Computed values

r2SCAN+U run on TmFeO3 (space group P6_3cm, hexagonal) finished: elastic constant (C11) = 260 GPa, elastic constant (C12) = 125 GPa, elastic constant (C13) = 137 GPa, elastic constant (C33) = 320 GPa, elastic constant (C44) = 101 GPa
r2SCAN+rVV10 run on Pb2PdCl6 (space group P2_1/c, monoclinic) finished: elastic constant (C11) = 49.1 GPa, elastic constant (C12) = 20.6 GPa, elastic constant (C13) = 30.3 GPa, elastic constant (C22) = 36.2 GPa, elastic constant (C23) = 29.6 GPa, elastic constant (C33) = 47.2 GPa
r²SCAN run on YTi4N6 (space group Cmcm, orthorhombic) finished: elastic constant (C44) = 141 GPa, elastic constant (C55) = 161 GPa, elastic constant (C66) = 182 GPa
r²SCAN run on ZrNbNiP (space group P2_1/m, monoclinic) finished: elastic constant (C46) = -8.0 GPa
r2SCAN+rVV10 run on C12H12F6N4Si (space group P-1, triclinic) finished: elastic constant (C45) = 11.2 GPa, elastic constant (C46) = -6.3 GPa, elastic constant (C56) = -11.9 GPa
r²SCAN run on BaMg2Ir (space group Cmcm, orthorhombic) finished: elastic constant (C11) = 81.9 GPa, elastic constant (C12) = 25.3 GPa, elastic constant (C13) = 39.2 GPa, elastic constant (C22) = 59.1 GPa, elastic constant (C23) = 19.5 GPa, elastic constant (C33) = 68.6 GPa
r2SCAN+rVV10 run on La3BiN (space group Pm-3m, cubic) finished: elastic constant (C11) = 145 GPa, elastic constant (C12) = 43.6 GPa, elastic constant (C44) = 37.2 GPa
r²SCAN run on Sc3PdGe3 (space group C2/m, monoclinic) finished: elastic constant (C11) = 176 GPa, elastic constant (C12) = 80.8 GPa, elastic constant (C13) = 61.0 GPa, elastic constant (C22) = 178 GPa, elastic constant (C23) = 73.3 GPa, elastic constant (C33) = 183 GPa
r²SCAN run on ZnMnInS4 (space group Imma, orthorhombic) finished: elastic constant (C11) = 126 GPa, elastic constant (C12) = 41.4 GPa, elastic constant (C13) = 64.8 GPa, elastic constant (C22) = 137 GPa, elastic constant (C23) = 66.5 GPa, elastic constant (C33) = 110 GPa
r2SCAN+rVV10 run on Hg3ZrSe2Cl6 (space group P2_1/c, monoclinic) finished: elastic constant (C44) = 11.5 GPa, elastic constant (C55) = 12.2 GPa, elastic constant (C66) = 14.2 GPa, elastic constant (C15) = -3.0 GPa, elastic constant (C25) = -9.6 GPa, elastic constant (C35) = 4.0 GPa
r2SCAN+rVV10 run on C12H10Cl2N2 (space group P-1, triclinic) finished: elastic constant (C44) = 3.6 GPa, elastic constant (C55) = 10.1 GPa, elastic constant (C66) = 5.3 GPa, elastic constant (C14) = 0.7 GPa, elastic constant (C15) = 2.0 GPa, elastic constant (C16) = -4.0 GPa
r²SCAN run on ScNiRhZn (space group F-43m, cubic) finished: elastic constant (C11) = 161 GPa, elastic constant (C12) = 149 GPa, elastic constant (C44) = 74.4 GPa
r2SCAN+U run on AlVO3 (space group P2_1/m, monoclinic) finished: elastic constant (C11) = 340 GPa, elastic constant (C12) = 76.4 GPa, elastic constant (C13) = 49.2 GPa, elastic constant (C22) = 280 GPa, elastic constant (C23) = 92.8 GPa, elastic constant (C33) = 259 GPa
r²SCAN run on La6Mg5Sb (space group Cmmm, orthorhombic) finished: elastic constant (C11) = 75.5 GPa, elastic constant (C12) = 7.4 GPa, elastic constant (C13) = 33.9 GPa, elastic constant (C22) = 74.8 GPa, elastic constant (C23) = 30.7 GPa, elastic constant (C33) = 48.9 GPa
r²SCAN run on Ti12AuGa3 (space group Pmmm, orthorhombic) finished: elastic constant (C11) = 236 GPa, elastic constant (C12) = 65.6 GPa, elastic constant (C13) = 68.7 GPa, elastic constant (C22) = 241 GPa, elastic constant (C23) = 62.4 GPa, elastic constant (C33) = 229 GPa
r²SCAN run on Ca5LaMg4 (space group P4/mmm) finished: elastic constant (C11) = 35.5 GPa, elastic constant (C12) = 18.5 GPa, elastic constant (C13) = 20.0 GPa, elastic constant (C33) = 32.7 GPa, elastic constant (C44) = 24.3 GPa, elastic constant (C66) = 24.6 GPa